Simulation summary

The reaction Si-C + H2S → Si-SH + H-C of one molecule with one Si-C bond in Si32C16O48H32 supercell representing OSG (SiCOH) with one CH2 bridge per three oxygen bridges (attack on Si bonded to 2 O and 2 C, cleaving one typical 1.86 Å bond to C that carries 2 H and 2 Si, at 107°, 110° and 115° to that bond) was studied in r²SCAN on r²SCAN+rVV10 geometries (remark: the same calculation in r2SCAN+rVV10 missed its lab check on reaction energies; the glass is a bond-switching model), where its reaction energy (from the free gas and the empty glass, negative if favourable) equals 0.85 eV.

the reaction Cu(acac)* → Cu* + acac* on Al/Cu-terminated θ-CuAl2(101) (acac: acetylacetonate) was studied in rev-vdW-DF2 (remark: this method puts whole depositions too far uphill), where its reaction energy (each species adsorbed separately) equals -0.21 eV.

the reaction CH2CHCH* + O* → CH2CCH* + OH* on Rh(100) was studied in rev-vdW-DF2 (remark: not checked against measurements), where its reaction energy (each species adsorbed separately) equals -0.37 eV.

Within RPBE//r²SCAN+rVV10, the etch step (*O)3Si(OH) + HF(g) + NH3(g) → (*O)3SiF + H2O(g) + NH3(g) (HF replacing OH, with NH3 as the proton's relay) on hydroxylated α-cristobalite SiO2(101) with 4.9 single silanols per nm² (periodic surface cell, 1.63 nm² in area) (remark: not checked against measurements) is found to have a reaction energy (from the separated reactants to the separated products) of -0.43 eV, a reaction energy (from the separated reactants to the adsorbed products, before desorption) of -0.96 eV and a desorption energy of both gaseous products of 0.52 eV.